MoRu6W [P-6m2] by GGA-PBE => ρ_calc 12.89 g/cm³, mean nearest-neighbor separation 2.696 angstrom, a-axis lattice constant 5.499 angstrom, lattice parameter c 4.361 angstrom, Ru-site bond length averaged over the 12 nearest neighbours 2.723 angstrom
lanthanum dialuminide [P6/mmm] by r²SCAN => ρ_calc 4.348 g/cm³, mean nearest-neighbor separation 2.890 angstrom, a-axis lattice constant 4.624 angstrom, lattice parameter c 3.978 angstrom, Al-site bond length averaged over the 3 nearest neighbours 2.670 angstrom [measured: LaAl2 (Fd-3m): density 4.74 g/cm³ (X-ray density)]
Cd2HgS2Se [P3m1] by GGA-PBEsol => ρ_calc 6.015 g/cm³, mean nearest-neighbor separation 2.550 angstrom, a-axis lattice constant 4.198 angstrom, lattice parameter c 10.28 angstrom, Cd-site bond length averaged over the 4 nearest neighbours 2.578 angstrom
Cd2SSe [R-3m] by GGA-PBEsol => ρ_calc 6.680 g/cm³, mean nearest-neighbor separation 2.736 angstrom, a-axis lattice constant 3.890 angstrom, lattice parameter c 19.11 angstrom, Cd-site bond length averaged over the 6 nearest neighbours 2.754 angstrom
SiHfSe4 [Cmmm] by GGA-PBE => ρ_calc 6.063 g/cm³, mean nearest-neighbor separation 2.529 angstrom, a-axis lattice constant 8.675 angstrom, lattice constant b 8.921 angstrom, lattice parameter c 3.698 angstrom, Si-site bond length averaged over the 6 nearest neighbours 2.506 angstrom
NiPt [R-3m] by LDA => ρ_calc 16.54 g/cm³, mean nearest-neighbor separation 2.582 angstrom, a-axis lattice constant 2.664 angstrom, lattice parameter c 12.44 angstrom, Ni-site bond length averaged over the 12 nearest neighbours 2.623 angstrom
Cd2HgZnS4 [P3m1] by r²SCAN => ρ_calc 5.332 g/cm³, mean nearest-neighbor separation 2.470 angstrom, a-axis lattice constant 4.068 angstrom, lattice parameter c 13.45 angstrom, S-site bond length averaged over the 4 nearest neighbours 2.504 angstrom
platinum monogermanide [R-3m] by LDA => ρ_calc 10.96 g/cm³, mean nearest-neighbor separation 2.352 angstrom, a-axis lattice constant 4.257 angstrom, lattice parameter c 15.51 angstrom, Pt-site bond length averaged over the 4 nearest neighbours 2.438 angstrom
Ir2NbVO8 [Pmmm] by GGA-PBEsol => ρ_calc 8.514 g/cm³, mean nearest-neighbor separation 1.960 angstrom, a-axis lattice constant 3.069 angstrom, lattice constant b 6.438 angstrom, lattice parameter c 6.479 angstrom, Ir-site bond length averaged over the 6 nearest neighbours 1.987 angstrom
AsIn3P2 [Cm], 44% unlike-species pairs, Cm ordering by r²SCAN => ρ_calc 5.003 g/cm³, mean nearest-neighbor separation 2.571 angstrom, a-axis lattice constant 15.65 angstrom, lattice constant b 4.216 angstrom, lattice parameter c 10.06 angstrom, interaxial angle β in the conventional cell 105.7 degrees
Si4TiV [Amm2] by GGA-PBEsol => ρ_calc 4.391 g/cm³, mean nearest-neighbor separation 2.468 angstrom, a-axis lattice constant 3.550 angstrom, lattice constant b 3.456 angstrom, lattice parameter c 13.02 angstrom, V-site bond length averaged over the 10 nearest neighbours 2.584 angstrom
VSiC2 [P63mc] by r²SCAN => ρ_calc 3.917 g/cm³, mean nearest-neighbor separation 1.905 angstrom, a-axis lattice constant 3.100 angstrom, lattice parameter c 10.50 angstrom, V-site bond length averaged over the 4 nearest neighbours 1.955 angstrom
B5N6Sc [P-6m2] by PBE+D3(BJ) => ρ_calc 2.489 g/cm³, mean nearest-neighbor separation 1.587 angstrom, a-axis lattice constant 2.748 angstrom, lattice parameter c 18.68 angstrom, Sc-site bond length averaged over the 3 nearest neighbours 1.586 angstrom
Hf3MoN4 [Imm2] by r²SCAN => ρ_calc 12.85 g/cm³, mean nearest-neighbor separation 2.217 angstrom, a-axis lattice constant 3.051 angstrom, lattice constant b 11.04 angstrom, lattice parameter c 5.273 angstrom, Mo-site bond length averaged over the 6 nearest neighbours 2.207 angstrom
CdCe2O6Sn [R3] by GGA-PBEsol => ρ_calc 6.763 g/cm³, mean nearest-neighbor separation 2.252 angstrom, a-axis lattice constant 5.946 angstrom, lattice parameter c 14.61 angstrom, Cd-site bond length averaged over the 6 nearest neighbours 2.379 angstrom
Ti2Si3C5 [R3m] by GGA-PBEsol => ρ_calc 3.523 g/cm³, mean nearest-neighbor separation 1.924 angstrom, a-axis lattice constant 3.154 angstrom, lattice parameter c 39.39 angstrom, Ti-site bond length averaged over the 4 nearest neighbours 1.995 angstrom
AlIn7P8 [P-6m2] by PBE+D3(BJ) => ρ_calc 4.046 g/cm³, mean nearest-neighbor separation 2.399 angstrom, a-axis lattice constant 8.397 angstrom, lattice parameter c 7.249 angstrom, In-site bond length averaged over the 3 nearest neighbours 2.441 angstrom
AlTa [P3m1] by r²SCAN => ρ_calc 10.02 g/cm³, mean nearest-neighbor separation 2.851 angstrom, a-axis lattice constant 2.905 angstrom, lattice parameter c 14.15 angstrom, Ta-site bond length averaged over the 12 nearest neighbours 2.917 angstrom
Al2W [P63/mmc] by GGA-PBEsol => ρ_calc 7.497 g/cm³, mean nearest-neighbor separation 2.531 angstrom, a-axis lattice constant 4.297 angstrom, lattice parameter c 13.17 angstrom, Al-site bond length averaged over the 3 nearest neighbours 2.600 angstrom
Hg3PbTe4 [Cm] by GGA-PBEsol => ρ_calc 7.984 g/cm³, mean nearest-neighbor separation 2.834 angstrom, a-axis lattice constant 16.40 angstrom, lattice constant b 4.548 angstrom, lattice parameter c 7.515 angstrom, interaxial angle β in the conventional cell 101.7 degrees
BePPr3Te4 [P-43m] by GGA-PBEsol => ρ_calc 5.581 g/cm³, mean nearest-neighbor separation 2.698 angstrom, a-axis lattice constant 6.616 angstrom, average distance from the Te site to its first coordination shell 2.350 angstrom
CdGe2O6Zn [R3] by GGA-PBE => ρ_calc 6.265 g/cm³, mean nearest-neighbor separation 1.953 angstrom, a-axis lattice constant 5.125 angstrom
AsPt2 [P4/nmm] by GGA-PBE => ρ_calc 14.95 g/cm³, mean nearest-neighbor separation 2.567 angstrom, a-axis lattice constant 3.752 angstrom, lattice parameter c 7.338 angstrom, As-site bond length averaged over the 9 nearest neighbours 2.943 angstrom
HfMg4O8Si [C2/m] by GGA-PBE => ρ_calc 4.675 g/cm³, mean nearest-neighbor separation 1.913 angstrom, a-axis lattice constant 10.44 angstrom, lattice constant b 5.971 angstrom, lattice parameter c 6.022 angstrom, interaxial angle β in the conventional cell 125.2 degrees